Computed values

* Ge$_4$Se$_3$S (Pmn2$_1$, No. 31): r2SCANh (remark: the crystal is unstable) energy to give off solid Se 0.18 eV per Se atom
* Sr$_8$Se$_5$S$_2$ (I4/mmm, No. 139): r2SCANh (remark: the crystal is unstable) energy to give off solid Se 4.72 eV per Se atom
* Cd$_4$TeSe$_3$ (Pmm2, No. 25): r2SCAN+rVV10 energy to give off solid Se 1.43 eV per Se atom
* Mg2HfSe4 (Cmmm): r2SCAN+rVV10 (remark: the crystal is unstable) energy to give off solid Se 1.73 eV per Se atom